{"formula": "Ta5Mo", "sg": "Cmmm", "xc": "HSE", "remark": "without LO-TO splitting", "top optical phonon [cm-1]": 207}
{"formula": "InGa5P5Sb", "sg": "P3m1", "case": "(0001) biaxial strain, ε = +2.4%", "xc": "r²SCAN+SOC", "volume [Å³/atom]": 23.4}